DFT results

## rhombohedral DyAlCO [R-3m, No. 166]
r2SCAN+rVV10 results
formation energy: -1.86 eV atom⁻¹

## Dy2Cr2C3 [C2/m]
r²SCAN results
ρ: 8.24 g/cm^3
signed distance to the hull of all other phases (positive above): -25 meV per atom
DOS at the Fermi level: 0.41 per eV per atom